Simulation summary

Crystal; Symmetry; Functional; Result
rhombohedral Ti3FeCu3ErO12; R-3; r2SCAN+U; "calculated density 6.15 g/cc; formation energy with respect to competing phases 25 meV/atom"
DyCu2P2; P-3m1; r²SCAN; formation energy per atom -0.8 eV atom⁻¹
hexagonal Rb3BSe3; P6_3/m; HSE06; net magnetic moment μ 0.0 μ_B/atom
orthorhombic Cu4Pt3IrAs; Amm2; r²SCAN; "modulus of rigidity 58 GPa; Young's modulus 158 GPa"